Computed values

Task: estimate the LAK on r2SCAN geometries result for an O atom (bonded to 1 In, 1 Ga and 1 Zn; 3.06 Å from the defect) at an O vacancy (charge +2; the missing O was bonded to 2 In and 1 Zn; nearest metals Zn at 2.8 Å, In at 2.9 Å, Zn at 3.2 Å, In at 3.3 Å and Ga at 3.6 Å) in low-density a-InGaZnO4 (ρ = 5.53 g/cm³) (remark: such values missed their lab check; a learned potential made the glass).
Answer: ¹⁷O quadrupolar coupling constant C_Q 4.67 MHz